First-principles data

formula  space group  functional  result
Sr2CaPd2  P4/mbm, tetragonal  DFT (r2SCAN)  mean Sr Bader volume 21.4 Å³; mean Ca Bader volume 24.9 Å³; mean Pd Bader volume 37.5 Å³
Sc2AlSi  Amm2, orthorhombic  DFT (r2SCAN)  atomic volume 19.6 Å³ per atom